Computed values

compound  space group  system  method  remark  result
α-cristobalite SiO2(101) with 4.9 single silanols per nm²  -  reaction O-SiCl3* + H2O2 → O-SiCl2(OOH)* + HCl (co-reactant's ligand exchange; following O-H* + SiCl4 → O-SiCl3* + HCl; the grafted Si is bonded to one O of the surface), 1.63 nm² cell  HSE06-D3(BJ)//r²SCAN+rVV10 with a ωB97M-V cluster correction  not checked against measurements  reactant adsorption energy (negative if bound) -0.60 eV; energy of reaction ΔE_r (reactants and products both separated) -0.03 eV; ΔE (separated reactants → adsorbed products, before desorption) -0.48 eV; E_des of the gas-phase product 0.45 eV
a 6-layer stack of BN in Ab Bc Ab Ca Bc Ca stacking  -  sites lettered from the bottom, anions in capitals  optB86b-vdW  not checked against measurements  lattice constant set equal to that of the freestanding monolayer 2.510 angstrom; potential step ΔV (upper minus lower vacuum) -153.4 mV; vertical electric polarisation P_2D (upwards taken as positive) -1.358 pC/m
gas-phase dissociative ionization e⁻ + TeMe(OSiMe3) → Te(OSiMe3)⁺ + CH3 + 2 e⁻  -  -  r²SCAN-D4//ωB97X-D3(BJ)  not checked against measurements  thermodynamic threshold energy at 0 K 9.81 eV
ZrSiO4  No. 141  aluminum incorporated on the silicon sublattice, charge +1, spin 1, about C2 symmetry, nucleus: Si with 4 O at 1.62 to 1.63 Å, 3.28 Å from the atom with the most spin, mean of 2 alike  DD-PBE0 on HSE06 geometries  a lower, rearranged state exists  site spin magnetisation (Voronoi-cell integration) -0.001 electrons
reaction Co(Me-amd)2* → Co(CH3NC(CH3)NCH2)(Me-amd)* + H* on Co/Si-terminated CoSi(100) precovered with 14.1 Si per nm²  -  1.56 nm² cell, Me-amd: N,N'-dimethylacetamidinate  rev-vdW-DF2  this method missed its lab check on clean surfaces' barriers; the surface itself rearranges; the clean surface was searched harder than the layer; it binds differently on the clean surface  E_TS(covered) − E_TS(clean), both relative to the gas phase 1.52 eV
TaN  No. 187  indium diffusion via vacancies, N-site substitutional–vacancy pair, vacancy also on the N site  r²SCAN  not checked against measurements; a structure wasn't relaxed in its final electronic state; activation energies built on it missed their lab check  E_m in the (001) plane 4.26 eV; upper bound on the migration barrier for three-dimensional diffusion 4.80 eV; energy of the highest solute–vacancy exchange transition state above the lowest-energy solute–vacancy pair 2.53 eV
EtCp ligand loss, Al(N(CH3)2)2(EtCp)* → Al(N(CH3)2)2* + EtCp*, on the Al/Ru-terminated RuAl(110) surface  -  -  RPBE//rev-vdW-DF2  an adsorbate's ring lies on the surface, and has nearly left its metal  activation barrier relative to the adsorbed reactant 0.71 eV
the aqueous cleavage of the Ga-O bond of Ga(OH)2(H2O)-OZn(OH)(H2O)2 (a cluster model of an oxide of In, Ga, Zn or Sn, such as IGZO or ITO) by HF  -  3 further explicit waters, etchant at 1 mol/L, a path on which the metal first binds the new group  ωB97M-V/SMD//B3LYP-D4  this method missed its lab check; the change with temperature is unreliable; the metal has fewer neighbors than in many solids, so may react far more easily than its film; the metal may hold too few waters; ωB97M-V's barriers on metals are below measured ones; forms with a further bridge, which can be much lower, were left out  maximum Gibbs energy rise from the reactants or any minimum to a later transition state at 80 °C 35.1 kJ/mol; log10 k (Eyring, per bond, k in s⁻¹, 80 °C, 1 M etchant) 7.7
surface reaction TiI4* + SiI3* → TiI3* + SiI4* on an Si-terminated (210) slab of TiSi (axes b < c < a)  -  -  harmonic transition-state theory on RPBE//rev-vdW-DF2  an adsorbate has partly split; further bonds break past the saddle  lg(k_f/s⁻¹) at 200 °C, site-normalised, unit coverages 5.0; lg(k_f/s⁻¹) at 300 °C, site-normalised, unit coverages 6.3; lg(k_f/s⁻¹) at 400 °C, site-normalised, unit coverages 7.3; log10 of the reverse rate constant in s⁻¹ at 300 °C, per site at unit coverages 7.6
S on As's site with added H near the interface of Al2O3 on As-terminated In0.5Ga0.5As(001)  -  4.0 Å into the In0.5Ga0.5As from interface 1, the upper As-terminated (001) face of In0.5Ga0.5As against Al2O3  HSE06  one site in one model  total spin magnetic moment (q = 0) 0.00 Bohr magnetons
abstraction reaction Hf(CH3O)4 + Cl → Hf(CH3O)3(HCHO) + HCl in the gas phase  -  -  ωB97M-V//ωB97X-D3(BJ)  this method missed its lab check on transition metals' reaction enthalpies  ΔH of reaction at 298 K -39.0 kJ/mol; Δ_rG(100 °C, 1 bar) -61.3 kJ/mol; Δ_rG(200 °C, 1 bar) -67.7 kJ/mol; Δ_rG(300 °C, 1 bar) -74.3 kJ/mol; Δ_rG(400 °C, 1 bar) -81.0 kJ/mol
reaction Ti(CH3C(CH3)O)* → Ti* + CH3C(CH3)O* on Si/Ti-terminated Ti5Si3(0001)  -  -  harmonic transition-state theory on r²SCAN+rVV10//rev-vdW-DF2  the same calculation in rev-vdW-DF2 missed its lab check on barriers; run without spin, with rev-vdW-DF2's change with spin added  log10 k_f(200 °C) in s⁻¹ 6.0; log10 k_f(300 °C) in s⁻¹ 7.1; log10 k_f(400 °C) in s⁻¹ 7.9